formula & space group & functional & bulk elastic modulus [GPa] \\
\hline
Ba3As2O2Se6 & P-3m1, no. 164 & DFT (PBEsol) & 30 \\